Computed values

| Crystal | Space group | Case | Theory | Calculated band gap [eV] |
|---|---|---|---|---|
| tetragonal V$_{2}$NbCo$_{3}$ | P4/mmm | - | GGA-PBEsol | 0.00 |
| tetragonal GaAl$_{4}$N$_{5}$ | I-4 | uniaxially strained by +2% along [110] | MGGAC | 4.13 |